Within r2SCAN meta-GGA, Si substituting for As at the As core of a 30° Shockley partial in aluminum arsenide (space group F-43m, no. 216) (Burgers vector 1/6⟨112⟩, line along ⟨110⟩, glide plane (111), core structure: glide set, with its core atoms paired along the line, one defect per 16.1 Å of line) is found to have a Si nearest-neighbour distance at the dislocation core (q = -1) of 2.38 Å, a Löwdin charge on Si at the dislocation core in charge state -1 of -0.19 e, a lowest-energy site to core center distance (q = -1) of 0.9 Å and a ΔV/V (Voronoi) of its most favorable site in the clean core (q = -1) of 5.5 %.
Silicon on the gallium sublattice at the P-core 90° Shockley partial dislocation in gallium phosphide (space group F-43m, no. 216) (Burgers vector 1/6⟨112⟩, line along ⟨110⟩, glide plane (111), core structure: glide set, with the double-period reconstruction, one defect per 15.4 Å of line) was studied in r2SCAN meta-GGA, where its Si nearest-neighbour distance at the dislocation core (q = -1) equals 2.18 Å, its Löwdin charge on Si at the dislocation core in charge state -1 equals 0.47 e, its lowest-energy site to core center distance (q = -1) equals 2.6 Å and its ΔV/V (Voronoi) of its most favorable site in the clean core (q = -1) equals -0.4 %.